DFT results

Task: estimate the LDA result for the (100) facet of ordered W0.6Mo0.4 in C2/m (t_film = 19.5 Å) (remark: doubtful: it includes the strain energy of another functional's geometry).
Answer: E_surf 3.7 J/m2

Q: What does r²SCAN give for the neutral Ti(i) defect in S4Se2Sn2Ti in P3m1 (supercell of 36 atoms) (remark: doubtful: the moment doesn't fit the electron count, so bands are partly filled on this k-mesh)?
A: The net magnetic moment of the simulation cell (spin only) is 0.625 μB and the maximum local spin moment is 0.205 μB.